DFT results

| compound | system | method | result |
|---|---|---|---|
| transition state of the gas-phase protolysis MoO2F2 + CH3CH(CH3)OH → MoO2(CH3CH(CH3)O)F + HF | singlet-state reaction | ωB97X-D3(BJ) | absolute value of the imaginary frequency 464 cm^-1; total Hirshfeld charge of the reactant 1 fragment -0.11 e |
| the transition state of the gas-phase protolysis Si(CH3)2(OCH3)2 + CH3OH → Si(CH3)(OCH3)3 + CH4 | singlet path | ωB97X-D3(BJ) | absolute value of the imaginary frequency 1040 cm^-1; Si–H distance for the extra bond between the two reactants 1.90 Å; Mayer bond order (MBO) of the additional Si–H bond linking the reactants 0.12; total Hirshfeld charge of the reactant 1 fragment -0.13 e |
| saddle point for the gas-phase RuCl4 + SiHCl3 → Ru(SiCl3)Cl3 + HCl silylation reaction | singlet-state reaction | ωB97X-D3(BJ) | absolute value of the imaginary frequency 408 cm^-1; Ru–Cl distance for the extra bond between the two reactants 2.74 Å; Mayer bond order (MBO) of the additional Ru–Cl bond linking the reactants 0.28; Ru–H distance for the extra bond between the two reactants 1.60 Å; Mayer bond order (MBO) of the additional Ru–H bond linking the reactants 0.54; total Hirshfeld charge of the reactant 1 fragment -0.26 e |
| transition structure for formation of Pt(CH3)F5 and Ga(CH3)2F via gas-phase ligand exchange of PtF6 with Ga(CH3)3 | on the triplet surface | ωB97X-D3(BJ) | absolute value of the imaginary frequency 97 cm^-1; F–Ga distance for the extra bond between the two reactants 1.87 Å; Mayer bond order (MBO) of the additional F–Ga bond linking the reactants 0.60; total Hirshfeld charge of the reactant 1 fragment -0.76 e; α minus β electron population on the first reactant's atoms 0.12 |
| transition state for the gas-phase protolysis reaction TaClF4 + HCl → TaCl2F3 + HF | singlet-state reaction | ωB97X-D3(BJ) | absolute value of the imaginary frequency 626 cm^-1; total Hirshfeld charge of the reactant 1 fragment -0.05 e |
| transition state of the gas-phase abstraction Ir(Me-amd)(CO)2 + NH2 → Ir(CH3NC(CH2)NCH3)(CO)2 + NH3 | doublet path; Me-amd: N,N'-dimethylacetamidinate | ωB97X-D3(BJ) | absolute value of the imaginary frequency 1817 cm^-1; total Hirshfeld charge of the reactant 1 fragment 0.01 e; α minus β electron population on the first reactant's atoms 0.43 |
| transition state of the gas-phase silylation Ti(CH3)2Cp2 + SiH4 → Ti(SiH3)(CH3)2Cp + CpH | singlet-state reaction | ωB97X-D3(BJ) | absolute value of the imaginary frequency 127 cm^-1; Ti–H distance for the extra bond between the two reactants 1.98 Å; Mayer bond order (MBO) of the additional Ti–H bond linking the reactants 0.17; C–Si distance for the extra bond between the two reactants 2.57 Å; Mayer bond order (MBO) of the additional C–Si bond linking the reactants 0.14; total Hirshfeld charge of the reactant 1 fragment 0.07 e |
| gas-phase V(N(CH3)2)4/SiH4 silylation transition state leading to V(N(CH3)2)3(SiH3) + HN(CH3)2 | on the doublet potential energy surface | ωB97X-D3(BJ) | absolute value of the imaginary frequency 545 cm^-1; total Hirshfeld charge of the reactant 1 fragment 0.41 e; α minus β electron population on the first reactant's atoms 0.99 |
| transition state of the gas-phase protolysis W((CH3)3CN)2(N(CH3)2)2 + N2H4 → W((CH3)3CN)2(N(CH3)2)(NH2NH) + HN(CH3)2 | singlet-state reaction | ωB97X-D3(BJ) | absolute value of the imaginary frequency 1310 cm^-1; total Hirshfeld charge of the reactant 1 fragment -0.01 e |
| transition state for the gas-phase protolysis reaction Co(CH2CHCH2)(CO)3 + H2O2 → Co(OOH)(CO)3 + CH3CHCH2 | singlet-state reaction | ωB97X-D3(BJ) | absolute value of the imaginary frequency 1112 cm^-1; total Hirshfeld charge of the reactant 1 fragment -0.02 e |
| transition state of the gas-phase protolysis Pt(MeCp)(CH3)2(OH) + H2O → Pt(MeCp)(CH3)(OH)2 + CH4 | singlet-state reaction | ωB97X-D3(BJ) | absolute value of the imaginary frequency 1412 cm^-1; total Hirshfeld charge of the reactant 1 fragment 0.07 e |
| the second transition state in the aqueous cleavage of the Al-O bond of Al(OH)2(H2O)-OSi(OH)3 (a cluster model of a silicate of Al) by acetic acid | 3 further explicit waters, etchant at 1 mol/L, a path on which the metal first binds the new group; at this point: H transfer | B3LYP-D4/C-PCM | absolute value of the imaginary frequency 658 cm^-1 |
| the transition state of the gas-phase protolysis Pt(CH3)3Cp + N2H4 → Pt(NH2NH)(CH3)2Cp + CH4 | singlet path | ωB97X-D3(BJ) | absolute value of the imaginary frequency 1546 cm^-1; total Hirshfeld charge of the reactant 1 fragment -0.06 e |
| transition state for the gas-phase protolysis reaction Hf(CH3O)Cl3 + CH3OH → Hf(CH3O)2Cl2 + HCl | singlet-state reaction | ωB97X-D3(BJ) | absolute value of the imaginary frequency 180 cm^-1; total Hirshfeld charge of the reactant 1 fragment 0.01 e |
| transition state of the gas-phase abstraction Ti(N(CH3)2)2Cl2 + NH2 → Ti(CH3NCH2)(N(CH3)2)Cl2 + NH3 | on the doublet potential energy surface | ωB97X-D3(BJ) | absolute value of the imaginary frequency 1438 cm^-1; Ti–N distance for the extra bond between the two reactants 2.29 Å; Mayer bond order (MBO) of the additional Ti–N bond linking the reactants 0.37; total Hirshfeld charge of the reactant 1 fragment -0.08 e; α minus β electron population on the first reactant's atoms 0.46 |
| transition structure for formation of MoHI3 and SiHCl2I via gas-phase ligand exchange of MoI4 with SiH2Cl2 | on the triplet surface | ωB97X-V | absolute value of the imaginary frequency 103 cm^-1; Mo–Cl distance for the extra bond between the two reactants 2.78 Å; Mayer bond order (MBO) of the additional Mo–Cl bond linking the reactants 0.31; Mo–Si distance for the extra bond between the two reactants 2.86 Å; Mayer bond order (MBO) of the additional Mo–Si bond linking the reactants 0.29; total Hirshfeld charge of the reactant 1 fragment -0.06 e |
| transition state of the gas-phase protolysis Co(EtCp)2 + HCl → Co(EtCp)Cl + EtCpH | quartet path; EtCpH: 1-ethylcyclopentadiene | ωB97X-D3(BJ) | absolute value of the imaginary frequency 94 cm^-1; total Hirshfeld charge of the reactant 1 fragment -0.01 e; α minus β electron population on the first reactant's atoms 2.97 |
| second transition state in the aqueous cleavage of the Mo-O bond of MoO2(OH)-OMoO2OH (a cluster model of MoO3) by HO2⁻ (keeping its O-O bond) | 3 further explicit waters, etchant at 1 mol/L, a path on which the metal first binds the new group; at this point: H transfer | B3LYP-D4/C-PCM | absolute value of the imaginary frequency 413 cm^-1 |